First-principles data

trigonal Fe2Co3Ga in P-3m1, no. 164
functional: DFT-r2SCAN
rigidity modulus: 112 GPa
elastic modulus (E): 285 GPa

monoclinic TeS4O14 in P21/c, no. 14
functional: DFT-r2SCAN
rigidity modulus: 11 GPa
elastic modulus (E): 25 GPa

tetragonal RbHf2N3 in I4/mmm, no. 139
functional: DFT-r2SCAN
rigidity modulus: 72 GPa
elastic modulus (E): 187 GPa

Zr8C4N3 in C2/m
functional: DFT-PBEsol
rigidity modulus: 155 GPa
elastic modulus (E): 379 GPa

hexagonal MnNb3S6 in P6322, no. 182
functional: DFT-r2SCAN
rigidity modulus: 52 GPa
elastic modulus (E): 127 GPa

orthorhombic Nb15CoB16 in Cmm2, no. 35
functional: DFT-r2SCAN
rigidity modulus: 196 GPa
elastic modulus (E): 471 GPa

orthorhombic NaLi2MnO4 in Pmn21, no. 31
functional: r2SCAN+U
rigidity modulus: 28 GPa
elastic modulus (E): 73 GPa

ScTiNi2Sn2 in R3m
functional: r2SCAN+rVV10
rigidity modulus: 58 GPa
elastic modulus (E): 151 GPa

Nb10C7 in C2/m
functional: DFT (LDA)
rigidity modulus: 149 GPa
elastic modulus (E): 374 GPa

triclinic Ga7Al24WN32 in P1, no. 1
functional: DFT-r2SCAN
rigidity modulus: 119 GPa
elastic modulus (E): 299 GPa

TbAl4 in Imma
functional: DFT-r2SCAN
rigidity modulus: 59 GPa
elastic modulus (E): 144 GPa

monoclinic Zr4Ga2S in C2/m, no. 12
functional: DFT-r2SCAN
rigidity modulus: 57 GPa
elastic modulus (E): 149 GPa